rhombohedral NiGeO₃ (space group #148) by GGA-PBEsol -> mean electron effective mass 2.29 electron masses
orthorhombic ordered MgSb₀.₅As₁.₅ (space group #36) by GGA-PBEsol -> mean electron effective mass 0.36 electron masses
Cs2MgBr2Cl2 (space group I4/mmm) by HSE -> mean electron effective mass 0.39 electron masses
triclinic H₂InCl₅ (space group #1) by LDA -> mean electron effective mass 0.86 electron masses
monoclinic ordered Ge₀.₁₂₅Si₀.₈₇₅ (space group #8) by r²SCAN (remark: doubtful) -> mean electron effective mass 0.26 electron masses
trigonal RaMgAsH (space group #156) by WC -> mean electron effective mass 0.30 electron masses
Pb3CdSSe3 (space group Imm2), +2% uniaxial strain along [100] by mTASK -> mean electron effective mass 0.36 electron masses
SnB2O3F2 (space group P31m) by EV93 -> mean electron effective mass 1.21 electron masses
monoclinic Pb₃MoO₆ (space group #12) by WC -> mean electron effective mass 0.63 electron masses
tetragonal InBiSb₂O₈ (space group #82) by HSE -> mean electron effective mass 1.18 electron masses
trigonal Cd₂Be₂SeTe₃ (space group #156) by HSE -> mean electron effective mass 0.19 electron masses
monoclinic Bi₃SbO₂S₄ (space group #8), at 4.5 gigapascals by LDA -> mean electron effective mass 0.25 electron masses
orthorhombic Pb₄GaTaO₈ (space group #65), in the unit cell of Ba₄GaTaO₈ by MS0 -> mean electron effective mass 0.46 electron masses
Rb2SrCdBi2 (space group P-4m2) by r²SCAN -> mean electron effective mass 0.08 electron masses
C22F14 (space group P21/c), -3% biaxial strain in the (010) plane, other dimensions held by LDA -> mean electron effective mass 2.30 electron masses
trigonal KNiO₆I (space group #149), +2.4% [0001] uniaxial strain by mTASK (remark: doubtful) -> mean electron effective mass 3.72 electron masses
CS2 (space group P42/mnm) by LDA -> mean electron effective mass 1.45 electron masses
C20H17N3O3 (space group P1), at 2 GPa by TPSS (remark: doubtful) -> mean electron effective mass 4.35 electron masses
monoclinic ordered WSe₁.₂₅Te₀.₇₅ (space group #8), under uniaxial strain of +3.6% in the [010] direction, other dimensions fixed by LDA -> mean electron effective mass 0.48 electron masses
rhombohedral Ge₆HfSe₈ (space group #148) by TASK -> mean electron effective mass 0.46 electron masses
Ca4Zr3TiO12 (space group P4/mmm), at 2 GPa by AM05 -> mean electron effective mass 0.69 electron masses
hexagonal lanthanum yttrium oxide (space group #187) by GGA-PBEsol -> mean electron effective mass 0.52 electron masses
monoclinic C₁₂H₁₂S₄ (space group #14), at 6 gigapascals by optB88-vdW -> mean electron effective mass 4.48 electron masses
tetragonal Pb₅CdSe₃S₃ (space group #123) by HSE -> mean electron effective mass 0.22 electron masses